First-principles data

compound & space group & system & theory & remark & result \\
\hline
AgCu3Au3In & #187 & - & HSE06 hybrid DFT & - & average DOS within approximately ±0.2 eV of the Fermi level 0.178 states/eV per atom \\
C8H26Al2N4 & #2 & (001) plane strained biaxially by -1% & rVV10 & doubtful & hole effective mass (harmonic mean over directions) 3.057 m_0 \\
Ga5H9 & #107 & P = 1 GPa & HSE06+D3 & doubtful: two programs disagree under rev-vdW-DF2 & c-axis lattice parameter 5.899 Å; ΔV/V -12.81 % \\
UPdSb2 & #129 & - & r2SCAN meta-GGA & - & calculated E_gap 0.00 eV \\
CH4N2O & Pnma & - & r2SCAN+D3(BJ)-ATM+SOC & - & average volume per atom 8.0 A^3/atom \\
Fe2Co5Ni & #139 & - & PET-OMat-S (machine-learned potential) & - & shear modulus (VRH average) 80.18 GPa; Hill Young's modulus EH 209.0 GPa; second-order elastic constant C11 315.3 GPa; second-order elastic constant C12 67.78 GPa; second-order elastic constant C13 151.1 GPa; second-order elastic constant C33 222.0 GPa \\
Co3Ga & #225 & - & OFR2 & - & average DOS within approximately ±0.2 eV of the Fermi level 0.974 states/eV per atom; mean carrier speed at the Fermi energy 2.686 10⁵ m/s; spin polarisation near the Fermi level -60.87 %; highest spin magnetic moment among all atomic sites 1.758 Bohr magnetons \\
LiSn2Cl5 & #1 & (001) plane strained biaxially by +3% & r2SCAN meta-GGA & - & hole effective mass (harmonic mean over directions) 1.083 m_0 \\
La6As2SbBi3 & #12 & (010) plane strained biaxially by -1% & DFT (PBEsol) & - & average DOS within approximately ±0.4 eV of the Fermi level 0.234 states/eV per atom; E(ε) − E(0) 2.318 meV per atom; mean in-plane stress σ∥ (positive = tensile) -1.133 GPa \\
Mn2Ir & #12 & P = 3 GPa & MACE-MPA-0 (machine-learned potential) & - & average volume per atom 12.1 A^3/atom \\
Ni3GeTe4 & #121 & - & r2SCAN meta-GGA & - & average volume per atom 24.3 A^3/atom \\
TaSi3CGe3 & P3m1 & - & GFN1-xTB (tight binding) & - & second-order elastic constant C33 188.5 GPa; second-order elastic constant C44 26.51 GPa; Poisson's ratio (Hill) 0.326; aggregate compressional wave velocity VP 5.088 km s⁻¹; isotropic aggregate VS 2.587 km s⁻¹; ΘD (elastic) 322.4 K \\